Computed values

Calculations on orthorhombic TiVSb in Pmmn with DFT-r2SCAN yield a mean atoms-in-molecules (AIM) charge on Ti of 1.12 e, a mean atoms-in-molecules (AIM) charge on V of 0.45 e and a mean atoms-in-molecules (AIM) charge on Sb of -1.57 e.
Calculations on monoclinic Ag2HgGeTe3Se in Cm with GW (G₀W₀@HSE06) yield a calculated smallest direct gap of 0.64 eV, a quasiparticle weight at the valence band maximum of 0.74, a QP weight at the CBM of 0.75, a calculated band-gap energy (incl. SOC) of 0.57 eV and a calculated lowest direct energy gap with spin–orbit effects of 0.57 eV.
With DFT-r2SCAN, we obtain for trigonal ZnRu2O6 in P321 a zinc 3d density of states at the Fermi energy per eV per zinc atom of 0.017, a ruthenium 4d density of states at the Fermi energy per eV per ruthenium atom of 0.18 and an oxygen 2p density of states at the Fermi energy per eV per oxygen atom of 0.090.
Calculations on monoclinic C10H14F3NO3S in P21 with r2SCAN+rVV10 shifted to the HSE06 gap yield a refractive index at 589 nm for light polarized at 37° to a of 1.57, a n_b(589 nm) of 1.58 and a n (λ = 589 nm, E at 16° to c) of 1.70.
With DFT-r2SCAN, we obtain for monoclinic YAgAl in C2/m a ΔE_f of -0.44 eV per atom.
With DFT-r2SCAN, we obtain for orthorhombic Lu7Pd2Te2 in Imm2 a worst-axis ρ_0λ of 144 ×10⁻¹⁶ Ω m².
Calculations on orthorhombic CaPdGa2 in Cmcm with DFT-r2SCAN yield an atomic volume of 19.0 A^3/atom.
Calculations on rhombohedral La8C3NCl4 in R-3m with DFT-r2SCAN yield a wavelength of the dip in reflectivity of 560 nm and a reflectance at the local minimum of the reflection spectrum of 17 %.
With DFT-r2SCAN, we obtain for La2MgGeN in P4/mmm a bulk modulus K of 79 GPa.
Calculations on MnBr2·2H2O in C2/m with DFT-HSE06 yield a largest magnitude of the magnetisation integrated over one Mn-centred atomic sphere of 4.21 μB.
With DFT-r2SCAN, we obtain for tetragonal SrCaMg2F8 in I-4 a ∂E_g/∂p of 68.9 meV/GPa, a calculated band-gap deformation potential dE_g/d ln V of -4.78 eV, a calculated a_V (lowest direct gap) of -5.09 eV and a bulk modulus −V(∂P/∂V) of 69.4 GPa.
Calculations on orthorhombic TaMoCo in Ima2 with DFT-r2SCAN yield a principal EFG component V_zz at the Ta site of -8.99 ×10²¹ V/m², an electric field gradient asymmetry η at the tantalum nucleus of 0.90, a magnitude of C_Q(Ta) of 689 MHz, a highest nuclear quadrupole resonance frequency of tantalum of 135 MHz, a principal EFG component V_zz at the Mo site of -2.02 ×10²¹ V/m² and an electric field gradient asymmetry η at the molybdenum nucleus of 0.72.